Formula, Case, Functional, Remark, Result
low-density a-InGaZnO4 (ρ = 5.24 g/cm³), "O atom (bonded to 1 In, 1 Ga and 1 Zn at 1.84 to 2.09 Å), non-defective cell, melt-quench realization 5", HSE06 on r2SCAN geometries, such values missed their lab check; a learned potential made the glass, ¹⁷O quadrupole coupling constant (C_Q) 3.99 MHz
reaction Ni(tmeda)Cl2(g) + 2 SiH4(g) → NiSi(s) + tmeda(g) + SiCl2(g) + 4 H2(g), tmeda: tetramethylethylenediamine, rev-vdW-DF2, "this method missed its lab check, putting depositions too far uphill", ΔE_el for the reaction -0.76 eV; Gibbs free energy change at 200 °C for gaseous reactants and products each at 1 bar -2.95 eV; Gibbs free energy change at 300 °C for gaseous reactants and products each at 1 bar -3.35 eV; Gibbs free energy change at 400 °C for gaseous reactants and products each at 1 bar -3.75 eV
otherwise H-covered Si(001) with a (2×1) reconstruction, "reaction SiH3Cl(g) → SiH3* + Cl* (dissociative adsorption; SiH3 goes to the Ge atom and Cl to the Si atom) at the two atoms of one dimer (bare Si and bare Ge), lateral cell area of 2.36 nm²", transition-state theory on ωB97M-V//r2SCAN+rVV10, r2SCAN+rVV10 missed its lab check on barriers, "log10 r (r in s⁻¹ per free site), from the gas phase at 1 Torr and 400 °C 3.1; log10 r (r in s⁻¹ per free site), from the gas phase at 1 Torr and 600 °C 2.9; log10 r (r in s⁻¹ per free site), from the gas phase at 1 Torr and 800 °C 2.8; log10 r (r in s⁻¹ per free site), from the gas phase at 1 Torr and 1000 °C 2.7; log10 of the rate constant in s⁻¹ from the adsorbed state at 400 °C 9.6; log10 of the rate constant in s⁻¹ from the adsorbed state at 600 °C 10.1"
"a 4-atom Ti cluster on bare TiN(111), ending in Ti", "lowest form found, unreacted with the surface", r2SCAN+rVV10, this method missed its lab check; the slab's magnetism may be an artefact, "−E_form per atom of the adsorbed cluster, relative to isolated adatoms (positive = stable) 0.17 eV; detachment energy of one atom to an isolated adatom 0.35 eV; excess energy per atom relative to the bulk metal 0.29 eV; E_b/n relative to isolated gas-phase atoms (positive = bound) 4.58 eV; splitting energy into 2-atom + 2-atom adsorbed clusters 1.00 eV"